r2SCAN meta-GGA predicts that neutral antisite Fe on the Cr sublattice in KFeCr2O8 (C2/m, no. 12) (36-atom supercell) (remark: not the ground state) has a mean outward relaxation of the nearest neighbours around the defect of 0.003 angstrom and a maximum host-atom displacement Δr_max of 0.028 angstrom.

SCAN0 gives In4Al2PAs5 (P3m1) a theoretical largest gap near E_F of 1.967 eV and a theoretical highest occupied to lowest unoccupied eigenvalue gap of 1.967 eV.